DFT results

hafnium copper phosphide (Hf4CuP) (space group P4/mcc, No. 124), (101) surface plane, 4.0 Å thick film | hybrid DFT (HSE06) (remark: doubtful: it includes the strain energy of another functional's geometry) | surface energy σ: 1.85 J m-2
Y4N2S2Se (space group C2/m, No. 12) | DFT (r2SCAN) | theoretical bandgap: 1.72 eV
tantalum lead sulfide (Ta3PbS6) (space group P6_3/mcm, No. 193), neutral Ta monovacancy (V_Ta) (site 2 of 2), 40-atom cell, μ_i = μ_i(pure element) | DFT (PBEsol) | defect formation energy: 5.09 eV
lithium rhodium gallium oxide (LiRh4GaO8) (space group F-43m, No. 216), neutral Ga-on-Li antisite (Ga_Li), 56-atom simulation cell | rev-vdW-DF2 | theoretical widest band gap in the vicinity of the Fermi level: 0.501 eV | theoretical energy gap between occupied and unoccupied states: 0.000 eV
Ir3Co (space group Imm2), (100) surface, 4.0 Å film | DFT (PBEsol) | average nearest-neighbor distance: 2.450 angstrom | extent of the slab's atomic coordinates along the surface normal: 2.507 angstrom | minimum nearest-neighbour distance: 2.274 angstrom
Cd3Hg3SeTe5 (space group P1, No. 1), neutral Cd monovacancy (V_Cd) (site 3 of 3), 24-atom cell, μ_i = μ_i(pure element) | SCAN+rVV10 (remark: doubtful: it includes the strain energy of another functional's geometry) | defect formation energy: 2.45 eV
BaSrH2Br4 (space group Pm, No. 6) | PET-OMAD-S+D3(BJ) (machine-learned potential) | mean atomic volume: 25.7 Å³/atom
Ni-Au-Zn compound Ni3AuZn2 (space group P4/mmm, No. 123) | SevenNet-0 (machine-learned potential) (remark: doubtful: it relaxed to a cell whose proportions differ from the given one's by over 8%) | ΔE_f: -0.14 eV/atom